Within optB86b-vdW on r2SCAN geometries, Ni diffusion via vacancies in molybdenum (Im-3m, no. 229) (on Mo's site, paired with a vacancy of Mo) (remark: not checked against measurements) is found to have an Em (3D) of 1.04 eV, a highest saddle-point energy for solute jumps, relative to the most stable solute–vacancy pair of 0.59 eV and a solute–vacancy binding energy (positive = attractive) of 0.24 eV.
Within DD-PBE0, an O vacancy in amorphous InGaZnO4 of low density (4.75 g/cm³) (mean over samples, Fermi level at the conduction band minimum, against ½O2) (remark: a learned potential made the glass; not checked against measurements) is found to have a formation energy of the most stable site plus percolation barrier for migration, charge +2 of 5.78 eV.
initially bare monoclinic ZrO2(-111), after adsorbing 10.5 HCl per nm² (1.33 nm² cell) was studied in rev-vdW-DF2//r2SCAN+rVV10 (remark: a rebuilt layer, which a real surface needn't reach), where its surface-modification-induced change in vacuum level relative to the electrostatic potential at the slab center equals 0.50 eV.
SiCl2(CH3)2 adsorbed on the W(110) surface was studied in RPBE//rev-vdW-DF2 (remark: the same calculation in rev-vdW-DF2 missed its lab check), where its adsorption energy, with more negative values meaning stronger binding equals 0.36 eV and its formation energy (gas-phase reference states: CH4, SiH4, HCl, H2) equals -0.65 eV.
polar orthorhombic (Pca21) Hf0.5Zr0.5O2 with La on 6.25% of the cation sites and compensating vacancies on 1.56% of the O sites (clamped to the polar phase's (111) plane at -1% biaxial strain, in its own lowest orientation, one quasi-random Hf15Zr15La2O63 cell) was studied in r2SCAN (remark: not checked against measurements), where its energy difference from the polar Pca2_1 film, E − E_film(Pca2_1) equals 0.0 meV per formula unit.
Within HISS, a H interstitial defect (H_{i}) in hafnium silicate (I41/amd, no. 141) (net spin 1 μB at charge 0 and 0 μB at charge -1) (remark: one charge is never the lowest (negative U)) is found to have a ΔQ (0/-1) of 3.07 amu^½ Å and a max. atomic displacement, 0/-1 of 0.75 Å.
A C atom (in C7H6O; bonded to H, O and C, and to O of the surface) of reacted benzaldehyde (inserted into a surface Si-O bond) on dehydrated amorphous SiO2 with strained, exposed Si sites and 1.4 free OH/nm² (coverage 0.69 per nm²) was studied in r2SCAN ΔSCF on r2SCAN+rVV10 geometries (remark: not checked against measurements; one small patch, and a learned potential made the glass; the surface is metastable, as it has a lower form; other products may be lower), where its core-level C 1s binding-energy shift (relative to C bonded to H, O and C in gaseous benzaldehyde) equals 0.77 eV, its initial-state part of the C 1s shift (relative to C bonded to H, O and C in gaseous benzaldehyde) equals 1.50 eV and its final-state (screening) part of the C 1s shift (relative to C bonded to H, O and C in gaseous benzaldehyde) equals -0.73 eV.
An ordered monolayer of the thiol C11H24OS (R-SH → RS* + ½ H2, R = 11-hydroxyundecyl) on bare (0001)-oriented ruthenium surface (4.54 molecules per nm², 2 per cell) was studied in rev-vdW-DF2, where its number of gauche defects in the tails equals 0 per cell, its number of adsorbate–surface bonds averaged over the molecules equals 3 per molecule and its mean d(S_mol–Ru_surf) equals 2.46 Å.
Within harmonic transition-state theory on optB88-vdW//rev-vdW-DF2, the fragmentation of surface-bound Mo(HBr)(NH) into surface-bound Mo(NH) and HBr on the (001) face of beta-Mo2N terminated by molybdenum and nitrogen (remark: the same calculation in rev-vdW-DF2 missed its lab check on barriers; the program warned about an electronic state) is found to have a log10 kb (s⁻¹ per site, unit coverages) at 300 °C of 11.0.
the acid dissociation [Ru(NH3)4(H2O)2]²⁺ ⇌ [Ru(NH3)4(OH)(H2O)]⁺ + H⁺ in water was studied in PBE0-D3(BJ)/SMD//B3LYP-D4 with 12 explicit outer waters (remark: the same calculation in ωB97M-V/SMD missed its lab check; the method's mean absolute error on like measurements is 2.2 log units), where its acid dissociation constant (pKa) at 25 °C equals 6.6.
Within r2SCAN + spin-orbit coupling, Nb3Be2 (P4/mbm) (remark: not checked against measurements) is found to have a (ρ₀λ)_a, constant mean free path of 10.9 ×10⁻¹⁶ Ω m², a ρλ along the c axis at constant λ of 7.55 ×10⁻¹⁶ Ω m² and a (ρ₀λ)_avg, average over transport directions, constant mean free path of 9.50 ×10⁻¹⁶ Ω m².
Within B3LYP-D4/C-PCM, the first intermediate in the aqueous cleavage of the Si-Si bond of SiH(NH2)2-SiH3 (a cluster model of silicon-rich nitride) by HF2⁻ (3 further explicit waters, etchant at 1 mol/L, associative path; at this point: adduct) is found to have a Si-Si bond distance (bond to the leaving group) of 2.359 Å, a new Si–F bond length of 1.741 Å and a bond angle between the newly attached and departing groups of 91 degrees.
(cyclopentadienyl)tris(dimethylamido)hafnium adsorbed on amorphous HfO2 with 6.7 OH per nm² (1.19 nm² cell) was studied in r2SCAN+rVV10 (remark: includes a rearrangement of the surface; one patch of a glass that a learned potential made), where its shortest Hf–O distance between the molecule and the surface (Hf in the molecule, O in the surface) equals 2.12 Å, its shortest N–Hf distance between the molecule and the surface (N in the molecule, Hf in the surface) equals 2.43 Å, its shortest N–H distance between the molecule and the surface (N in the molecule, H in the surface) equals 1.70 Å, its maximum Hf-N bond strain in the molecule on adsorption equals 14 % and its Q_Bader(adsorbate) equals 0.07 e.
asymmetric Σ3 (77-5)/(-1 -1 11) tilt boundary about [1-10] in face-centred cubic silver was studied in PBEsol (remark: the same calculation in r2SCAN missed its lab check; may depend on the cell's size), where its grain boundary energy equals 0.444 J m⁻².
Within r2SCAN+rVV10, the reaction H2O(g) → OH* + H* (dissociative adsorption) at the two atoms of one dimer (bare Si and bare Si) on 2×1-reconstructed clean Si(001) (2.36 nm² cell) (remark: this method missed its lab check on barriers) is found to have an activation barrier relative to the adsorbed state of 0.36 eV, a relative energy of the transition state (zero = separated reactants) of -0.58 eV and a reverse activation barrier Ea(rev) of 2.13 eV.
Within optB88-vdW//rev-vdW-DF2, Rh(C2H4)Cp adsorbed on Si-terminated MnP-type RhSi(011) (axes b < a < c) (remark: the same calculation in rev-vdW-DF2 missed its lab check) is found to have a formation energy relative to Rh(s), CH4(g) and H2(g) of 6.40 eV.
tetragonal (P42/nmc) HfO2 with La on 6.25% of the cation sites and F on 3.12% of the anion sites (stress-free, one quasi-random Hf30La2O62F2 cell) was studied in r2SCAN+rVV10 (remark: the tetragonal cell is distorted, and is tetragonal only on average), where its ECN of F equals 2.7 and its average first-shell bond length of F equals 2.202 Å.
Within LDA on r2SCAN+rVV10 geometries, substitutional Sc on the Al site with a paired N vacancy at the 180° domain boundary on the (10-10) plane in wurtzite AlN (the zigzag inversion boundary IDB*, charge +1, defect at (0.333, 0.667, 0) and (0.667, 0.333, 0) of the non-polar parent's cell, one defect per 93 Å² of wall, wall moving held flat) (remark: not checked against measurements; uncorrected for its images' field, which can attract the wall) is found to have a domain-wall step barrier through the defect, easier direction of 2.190 eV, an activation energy of the single wall step that crosses the defect, taken in the harder direction of 2.270 eV, an overall migration barrier of the domain wall past the defect in the easier direction of 3.234 eV and an overall barrier to wall passage through the defect, higher-barrier direction of 3.254 eV.
A Ga atom (neighbours O at 1.84, 1.92, 1.97 and 2.02 Å; H at 1.71 Å; nearest metal Ga at 2.87 Å; 1.7 Å from the defect) at an O vacancy holding one H (charge +1; as H on metal; the missing O was bonded to 3 Ga; nearest metals Ga at 1.7 Å, Ga at 1.9 Å, Ga at 2.5 Å, Ga at 3.1 Å and Ga at 3.5 Å) in Ga2O3 in the amorphous phase was studied in LAK ΔSCF on r2SCAN geometries (remark: not checked against measurements; a learned potential made the glass; without the cell's charged background, about 0.2 eV higher per unit of positive charge), where its core-electron binding energy shift ΔCEBE of Ga 2p from the Ga mean in the defect-free film equals 0.55 eV.
Within r2SCAN+rVV10, polar orthorhombic (Pca21) HfO2 with Ce on 6.25% of the cation sites ((111) film at 0% biaxial strain, one quasi-random Hf30Ce2O64 cell, uniform polarization reversal through the tetragonal structure) is found to have a transition-state volume per cation of 33.57 Å3 and a calculated Eg (at the transition state) of 2.6 eV.
Within r2SCAN-D4//ωB97X-D3(BJ), gaseous Co(acac)⁺ (quartet, cation of: (acetylacetonato)cobalt) is found to have a doublet-state electronic energy with respect to the quartet state of 0.28 eV.
Pt(CH3)3* → Pt(CH3)2* + CH3* over the Si-terminated (011) facet of PtSi (b < a < c) was studied in optB88-vdW//rev-vdW-DF2 (remark: this method puts whole depositions too far uphill; a pose with a barely broken bond is lower), where its reaction energy relative to isolated adsorbed species, without coadsorbate interactions equals -1.57 eV.
CH3-covered Rh(111) (1.01 nm² cell) was studied in rev-vdW-DF2, where its work function Φ at 9.9 nm⁻² equals 4.57 eV and its average net Bader charge on each adsorbate at 9.9 nm^-2 equals -0.18 e.
The etch step *SnF + *O + HF(g) + HF(g) → *SnF-F + *O-H + HF(g) (HF splitting its H-F bond over SnF and O, with a second HF as the proton's relay) on fluorinated rutile SnO2(110), with 4.7 terminal F and 4.7 bridging F per nm² (1.29 nm² cell) was studied in r2SCAN+rVV10 (remark: not checked against measurements; a higher saddle may lie on the way; other bonds change too; sensitive to the slab's thickness; the product isn't quite the equation's; the saddle covers only a later part of the step; the saddle covers only part of the step), where its ΔE‡_rev (adsorbed products → TS) equals 0.11 eV.